Simulation summary

DFT-r2SCAN run on Mg2CdZn2O5 in Cm, neutral Mg vacancy (site 2 of 2), 30-atom cell, from the pure elements finished: energy of formation = 8.9 eV